Calculated properties

Q: What does BEEF-vdW give for silicon-site aluminum (Al_Si) in Cu2FeSiSe4 (Fmm2) (site fraction 1/4)?
A: The computed ε(lowest unoccupied) − ε(highest occupied) is 0.000 eV.

Q: What does r2SCAN+SOC give for Na substituting for Ti in C15 TiCo2 (Fd-3m) (1 in 8)?
A: The substitution energy E_sub is 3.0 eV.

Q: What does SevenNet-l3i5 (machine-learned potential) give for scandium-site calcium (Ca_Sc) (site 2 of 4) in Sr3Sc4O9 (strontium scandium oxide) (R3) (site fraction 1/8)?
A: The substitution energy E_sub is 3.2 eV.

Task: estimate the DFT-PBEsol result for zinc-site manganese (Mn_Zn) in LiNbO3-type ZnGeO3 (R3c) (site fraction 1/8).
Answer: maximum local spin moment 4.045 μ_B

Q: What does r2SCAN+SOC give for the intermetallic TaW2Mo8 (110) surface (C2/m) (12.4 Å thick layer)?
A: The WF is 4.0 eV.

Q: What does DFT-PBEsol give for intermetallic Ba2Pt (R-3m)?
A: The bulk modulus B_0 is 15 GPa.

Q: What does hybrid DFT (HSE06) give for the Li4SSe (101) surface (P4/mmm) (10.0 Å thick layer)?
A: The EA is 1.0 eV.

Q: What does DFT (r2SCAN) give for titanium-site tin (Sn_Ti) in a sheet of HfZrTi2S8 (hafnium zirconium titanium sulfide) (site fraction 1/6)?
A: The EA is 5.8 eV.

Q: What does DFT (r2SCAN) give for intermetallic Ta2Co (I4/mcm)?
A: The density of states within about 0.4 eV of the Fermi energy is 0.870 states/eV per atom.

Q: What does r2SCAN+D3(BJ) give for Cd2Zn3SSe4 (R3m)?
A: The computed widest band gap in the vicinity of the Fermi level is 1.333 eV and the computed ε(lowest unoccupied) − ε(highest occupied) is 1.333 eV.

Task: estimate the DFT-PBEsol result for intermetallic CaNi2In2 (I4/mmm).
Answer: bulk modulus B_0 84 GPa

Task: estimate the rVV10 result for Ga substituting for Ti in ZrTiSe4 (P2/m) (1 in 4).
Answer: substitution energy E_sub 2.9 eV